First-principles data

Au₂InAsS₄ [P1, triclinic], at 4 GPa | DFT-r2SCAN | static dielectric constant ε0 15.3
gittinsite (ZrCaSi₂O₇) | DFT-r2SCAN | ΔEf -3.35 eV/atom